First-principles data

Task: estimate the r²SCAN result for tetragonal Bi₅Gd₉O₅ (P4/n, No. 85).
Answer: enthalpy of formation -2.2 eV/atom

Task: estimate the r²SCAN+rVV10 result for C26H42Si2 (P-1).
Answer: V_zz(Si) 4.53 ×10²¹ V/m² and asymmetry parameter of the electric field gradient at Si 0.06

Task: estimate the r²SCAN+rVV10 result for rhombohedral Y₄PSe₂ (R3̄m, No. 166).
Answer: enthalpy of formation -1.8 eV/atom

Q: What does r²SCAN+rVV10 give for Ba2ZnTeS5 (Cmc21)?
A: The mean net atomic charge of Ba from Bader analysis is 1.48 e, the mean net atomic charge of Zn from Bader analysis is 0.91 e, the mean net atomic charge of Te from Bader analysis is 1.27 e and the mean net atomic charge of S from Bader analysis is -1.03 e.

Q: What does r²SCAN give for hexagonal CuZr₃Sc₃Te₂ (P6̄2m, No. 189)?
A: The mean net atomic charge of Sc from Bader analysis is 1.30 e, the mean net atomic charge of Zr from Bader analysis is 0.62 e, the mean net atomic charge of Cu from Bader analysis is -2.22 e and the mean net atomic charge of Te from Bader analysis is -1.77 e.

Task: estimate the r²SCAN+rVV10 result for monoclinic ZrHfCa₂Sb₄ (P2/m, No. 10).
Answer: V/N 28 Å^3/atom

Q: What does r²SCAN give for tetragonal Al₁₇Au₃La₅ (I4mm, No. 107)?
A: The distance between the nearest gold and aluminum atoms is 2.50 angstrom, the d_NN(Al–Al) is 2.55 angstrom and the distance between the nearest lanthanum and aluminum atoms is 3.26 angstrom.

Q: What does r²SCAN give for Sr4Pd3P (Pmm2)?
A: The V/N is 27 Å^3/atom.

Q: What does r²SCAN give for TiAuZnGa (Pmmm)?
A: The modulus of rigidity is 59.7 GPa, the E-modulus is 156 GPa, the Poisson ratio is 0.30, the mass per unit volume is 10.1 g/cm³, the bulk modulus (K) is 132 GPa and the universal elastic anisotropy index is 0.24.

Task: estimate the r²SCAN result for orthorhombic InLa (Pmma, No. 51).
Answer: per-atom electron population of the occupied La(5d) states 2.2, normalized first moment of the occupied La 5d projected density of states about E_F -1.75 eV, per-atom electron population of the occupied La(4f) states 0.1, normalized first moment of the occupied La 4f projected density of states about E_F -1.04 eV, per-atom electron population of the occupied In(5s) states 1.2 and normalized first moment of the occupied In 5s projected density of states about E_F -5.41 eV

Task: estimate the r²SCAN+U result for trigonal FeAg₂GdO₄ (P3̄m1, No. 164).
Answer: average Bader volume per Ag atom 21.6 Å^3, average Bader volume per Gd atom 13.7 Å^3, average Bader volume per Fe atom 9.0 Å^3 and average Bader volume per O atom 13.3 Å^3

Q: What does r²SCAN+rVV10 give for CsGd3CCl6 (C2/m)?
A: The θ_CW is -135 K.

Q: What does r²SCAN give for Zr2RhCu (Amm2)?
A: The reflectance (λ = 450 nm) is 49 %, the reflectance (λ = 550 nm) is 51 %, the reflectance (λ = 633 nm) is 53 % and the reflectance (λ = 650 nm) is 54 %.

Q: What does r²SCAN give for CaCoGa (P4/nmm)?
A: The magnetic moment is 0.0 μB per atom.

Q: What does r²SCAN give for orthorhombic AcCN₂F (Cmcm, No. 63)?
A: The per-atom electron population of the occupied N(2p) states is 3.7, the barycentre of the filled part of the N 2p band referenced to the valence band edge E_v is -3.18 eV, the per-atom electron population of the occupied F(2p) states is 5.5 and the barycentre of the filled part of the F 2p band referenced to the valence band edge E_v is -3.85 eV.

Task: estimate the r²SCAN+U+rVV10 result for rhombohedral Mn₂AgNaBr₆ (R3, No. 146).
Answer: electron effective mass in the ab plane 0.30 m0 and electron effective mass along the c axis 0.32 m0

Task: estimate the r²SCAN+rVV10 result for rhombohedral Rh₃Ba₈O (R3̄m, No. 166).
Answer: bulk modulus K 15 GPa

Task: estimate the r²SCAN result for orthorhombic NiWB (Pnma, No. 62).
Answer: Re ε_r at 633 nm wavelength 6.9 and imaginary part of the dielectric function at 633 nm 29

Q: What does r²SCAN give for tetragonal Ga₂InRuBa (P4/mmm, No. 123)?
A: The modulus of rigidity is 40.9 GPa, the E-modulus is 104 GPa, the Poisson ratio is 0.27, the mass per unit volume is 6.73 g/cm³, the bulk modulus (K) is 75.7 GPa and the universal elastic anisotropy index is 2.6.

Task: estimate the r²SCAN result for recoil-free γ-ray resonance absorption by antimony-121 in orthorhombic FeSmSb₃ (Pbcm, No. 57).
Answer: average Mössbauer isomer shift (IS) referenced to InSb -0.41 mm/s

Q: What does r²SCAN+rVV10 give for C14H12BNO8 (P-1)?
A: The energy above the ground-state hull is 191 meV per atom, the E_coh is 5.29 eV/atom and the mass per unit volume is 1.63 g/cm³.

Task: estimate the r²SCAN result for cubic Cr₄VTa (F4̄3m, No. 216).
Answer: orbital-resolved DOS at E_F for Ta 5d (eV⁻¹ per Ta atom) 0.64, orbital-resolved DOS at E_F for V 3d (eV⁻¹ per V atom) 1.33 and orbital-resolved DOS at E_F for Cr 3d (eV⁻¹ per Cr atom) 0.94

Q: What does r²SCAN+rVV10 give for tetragonal AuLiCs₂Cl₆ (I4/mmm, No. 139)?
A: The V_zz(Cs) is 2.81 ×10²¹ V/m², the asymmetry parameter of the electric field gradient at Cs is 0.00, the modulus of the cesium nuclear quadrupole coupling e²Qq/h is 0.233 MHz, the highest NQR transition frequency for Cs is 0.050 MHz, the V_zz(Li) is -0.33 ×10²¹ V/m² and the asymmetry parameter of the electric field gradient at Li is 0.00.

Q: What does r²SCAN give for tetragonal Ir₅TiMg₂B₂ (P4/mbm, No. 127)?
A: The interband part of Im ε(ω) at a photon energy of 3 eV is 20 and the interband part of Im ε(ω) at a photon energy of 5 eV is 10.

Q: What does r²SCAN give for Ti2TaPd3 (Cmmm)?
A: The orbital-resolved DOS at E_F for Ti 3d (eV⁻¹ per Ti atom) is 1.04, the orbital-resolved DOS at E_F for Ta 5d (eV⁻¹ per Ta atom) is 1.26 and the orbital-resolved DOS at E_F for Pd 4d (eV⁻¹ per Pd atom) is 0.27.

Q: What does r²SCAN give for cubic GaIrNiCo (F4̄3m, No. 216)?
A: The enthalpy of formation is -0.2 eV/atom.

Q: What does r²SCAN+rVV10 give for monoclinic copper(II) hypophosphite (P2₁/c, No. 14)?
A: The enthalpy of formation is -1.0 eV/atom.

Q: What does r²SCAN give for cubic Ir₃Ca₃Si₈ (F4̄3m, No. 216)?
A: The orbital-resolved DOS at E_F for Ca 3d (eV⁻¹ per Ca atom) is 0.24, the orbital-resolved DOS at E_F for Ir 5d (eV⁻¹ per Ir atom) is 0.22 and the orbital-resolved DOS at E_F for Si 3p (eV⁻¹ per Si atom) is 0.26.

Task: estimate the r²SCAN result for monoclinic Ga₂Ba₃ (C2/c, No. 15).
Answer: mean net atomic charge of Ba from Bader analysis 0.98 e and mean net atomic charge of Ga from Bader analysis -1.48 e

Q: What does r²SCAN give for cubic SnPdRhY (F4̄3m, No. 216)?
A: The per-atom electron population of the occupied Sn(5s) states is 1.3, the normalized first moment of the occupied Sn 5s projected density of states about E_F is -8.17 eV, the per-atom electron population of the occupied Sn(5p) states is 2.8 and the normalized first moment of the occupied Sn 5p projected density of states about E_F is -3.38 eV.

Q: What does r²SCAN+U give for Na2CaPuF8 (I-4m2)?
A: The magnetization is 0.29 T.

Task: estimate the r²SCAN+U result for orthorhombic CoNa₃O₄ (Fmm2, No. 42).
Answer: calculated minimum vertical gap between the valence and conduction bands 1.24 eV